r²SCAN+rVV10 run on MoO2(001) [P4_2/mnm] grown on TiW(100) [Fd-3m] [bcc (100)] finished: work of separation = 3.97 J/m², shortest nearest-neighbor distance across the interface = 1.86 Å, contact potential difference Φ(MoO2) − Φ(TiW) = 0.62 eV
r²SCAN+rVV10 run on Fm-3m CeO2(111) on P63/mmc Li3P(0001) finished: work of separation = 0.83 J/m², shortest nearest-neighbor distance across the interface = 1.90 Å, dipole potential step across the interface = 1.50 eV
r²SCAN+rVV10 run on P-6m2 TaN(10-11) on P21/m PbTi3O7(100) (remark: this method failed a lab check: work of separation) finished: work of separation = 2.48 J/m²
r²SCAN+rVV10 run on Si2CN4(100) [Aea2] grown on Li2ZrF6(10-10) [P-31m] finished: work of separation = 0.86 J/m², shortest nearest-neighbor distance across the interface = 1.72 Å, dipole potential step across the interface = 1.58 eV
r²SCAN+rVV10 run on Cmcm ZrSi2(021) on R-3m Ba2PCl(0001) finished: shortest nearest-neighbor distance across the interface = 2.27 Å, dipole potential step across the interface = 1.02 eV
DFT-r2SCAN run on La3Pd/a-ZrO2 interface (remark: a learned potential made the glass; this method failed a lab check: effective work function on HfO₂) finished: WF_eff = 3.563 eV
r²SCAN+rVV10 run on Fm-3m ThGe(100) on Pn-3m Ag2O(100) finished: shortest nearest-neighbor distance across the interface = 1.91 Å
DFT-r2SCAN run on largely disordered Zr3Rh on amorphous Al2O3 with 2 O/nm² between them (remark: a learned potential made the glass; this method failed its lab check) finished: WF_eff = 3.649 eV